Compound	Symmetry	System	Method	Fermi surface complexity factor at an electron concentration of 10¹⁹ cm⁻³ and 600 K	n-type power factor anisotropy at 600 K (best-axis peak over worst-axis value at the same doping)	Complexity factor at 600 K under 10¹⁹ cm⁻³ hole doping	p-type PF_best/PF_worst at 600 K and the optimal doping for the best axis
KSn	I4_1/acd	temperature: 600, doping: 19	r²SCAN	3.5	7.7	0.7	2.0